Computed values

Na4LiBr5 (space group I4/mmm), -0.5% uniaxial strain along [001]
functional: PET-MAD-S 1.6 (machine-learned potential)
volume: 25 Å³ per atom

rhombohedral NaH6TeO6F (space group R3), -1.6% uniaxial deformation along [0001]
functional: HSE06@PBE
theoretical band gap: 5.5 eV

orthorhombic AlIn3N4 (space group Pmm2)
functional: PBE0@PBE
theoretical band gap: 1.9 eV

η-Sn4Au (space group Ccce)
functional: DFT-PBE
remark: doubtful: it includes the strain energy of another functional's geometry
energy of formation: 0.0 eV per atom
measured: Sn4Au (η, Aea2): formation enthalpy -38.7 kJ/mol (273 K)

LiAgCl2 (space group R-3m)
functional: r2SCAN+D3(BJ)
theoretical band gap: 3.1 eV

trigonal ZnCd5S3Se3 (space group P3m1)
functional: Stillinger-Weber (force field)
shear modulus (Hill average): 35.30 GPa
Young's modulus (Hill average): 89.32 GPa
elastic constant C11: 113.7 GPa
elastic constant C12: 40.10 GPa
elastic constant C13: 36.72 GPa
elastic constant C33: 116.2 GPa

Li2VBiO6 (space group R3), on the lattice of Li2NbBiO6
functional: mBJ
theoretical smallest direct gap: 2.085 eV

trigonal VWSe2Te2 (space group P3m1)
functional: DFT-PBE
remark: doubtful: it includes the strain energy of another functional's geometry
energy of formation: -0.4 eV per atom

Ba2ScTaO6 (space group P4/mmm), P4/mmm order with 67% unlike pairs
functional: RPBE
remark: doubtful: it includes the strain energy of another functional's geometry
energy relative to the Pmm2 order: -34.70 meV/atom

SiGe (space group R3m)
functional: GFN1-xTB (tight binding)
theoretical smallest direct gap: 0.638 eV

monoclinic TiSiN2O (space group Cc)
functional: DFT (LDA)
density: 2.872 g/cm³
mean distance to the nearest neighbour: 1.702 Å
lattice constant a: 9.497 Å
lattice constant b: 5.774 Å
lattice constant c: 5.059 Å
β of the conventional cell: 90.15 °

cubic WSe3 (space group Pm-3m)
functional: DFT-PBEsol
remark: without LO-TO splitting
top optical phonon: 249 cm⁻¹

monoclinic GaInCu2O4 (space group P2/m), in the unit cell of Cu2InAlO4
functional: DFT-PBEsol
mean distance to the nearest neighbour: 1.869 Å
mean distance from the Ga site to its 6 nearest neighbours: 1.992 Å

orthorhombic W2MoS9 (space group Cmmm), under 4 GPa
functional: DFT-PBEsol
longest distance from W to its first shell of neighbours: 2.312 Å
change in volume: -4.878 %

anatase (TiO2), shear strain of +3% between the [110] and [001] directions
functional: DFT-PBEsol
mean electronic relative permittivity: 6.717
long-wavelength refractive index (mean over directions): 2.592
measured: unstrained TiO2 (anatase, I41/amd): electronic permittivity 6.25 (single crystal, from square of refractive index), refractive index 2.5

monoclinic GaIn2N3 (space group Cm)
functional: r2SCAN+D4
theoretical band gap: 0.4 eV